First-principles data

Nb$_4$ZnC$_2$P (space group P-6m2) by r2SCAN → near-Fermi-level density of states (DOS, window half-width ≈ 0.2 eV) 0.297 states/eV per atom
TiPd$_2$ (space group I4/mmm), +1% strain applied along the [100] axis by LDA → near-Fermi-level density of states (DOS, window half-width ≈ 0.2 eV) 0.644 states/eV per atom, mean Fermi velocity ⟨v$_F$⟩ 3.390 10⁵ m/s, uniaxial stress (+ tensile, − compressive) -2.681 GPa
Fe$_2$AlSi (space group P4/mmm) by SCAN → near-Fermi-level density of states (DOS, window half-width ≈ 0.2 eV) 0.787 states/eV per atom, mean Fermi velocity ⟨v$_F$⟩ 2.912 10⁵ m/s
PdAl$_2$ (space group P-62m) by r2SCAN → near-Fermi-level density of states (DOS, window half-width ≈ 0.2 eV) 0.314 states/eV per atom, energy relative to the Fm-3m phase 40.88 meV/atom
B19 WIr (space group Pmma), +1.6% biaxial strain in the (001) plane by TM → near-Fermi-level density of states (DOS, window half-width ≈ 0.2 eV) 0.611 states/eV per atom, mean Fermi velocity ⟨v$_F$⟩ 5.722 10⁵ m/s, strain-induced change in total energy 17.19 meV/atom, average in-plane normal stress (+ tensile, − compressive) 11.57 GPa
SrCaAu$_2$Zn (space group Imm2), +2% [001] uniaxial strain, lateral dimensions fixed by r2SCAN+SOC → near-Fermi-level density of states (DOS, window half-width ≈ 0.2 eV) 0.430 states/eV per atom, strain-induced change in total energy 2.401 meV/atom, uniaxial stress (+ tensile, − compressive) 1.540 GPa
MoPt2-type VPt$_2$, under biaxial strain of -2.25% in the (010) plane by PBEsol → near-Fermi-level density of states (DOS, window half-width ≈ 0.2 eV) 0.634 states/eV per atom, mean Fermi velocity ⟨v$_F$⟩ 5.103 10⁵ m/s, strain-induced change in total energy 17.38 meV/atom, average in-plane normal stress (+ tensile, − compressive) -9.084 GPa
CrB-type nickel monoboride, [010], [100] shear strain component = +1.5% by LDA (VWN) → near-Fermi-level density of states (DOS, window half-width ≈ 0.2 eV) 0.290 states/eV per atom, mean Fermi velocity ⟨v$_F$⟩ 4.438 10⁵ m/s